First-principles data

Q: What does PBEsol+D3(BJ) give for P1 Sb1 Sr3 [Pmmn]?
A: The computed electronic band gap is 0.82 eV.

Task: estimate the LAK result for Co1 Pt1 [P-3m1].
Answer: computed electronic band gap 0.00 eV
When Co1 Pt1 (P4/mmm) is measured, the band gap is 0 eV (metallic, no gap).

Task: estimate the BEEF-vdW result for Ge2 Hf1 O8 Ti1 [Imm2] (biaxially strained by +0.75% in the (001) plane).
Answer: computed electronic band gap 1.53 eV

Q: What does DFT-HSE06 give for Ag1 Rh5 [Cmmm]?
A: The computed electronic band gap is 0.00 eV.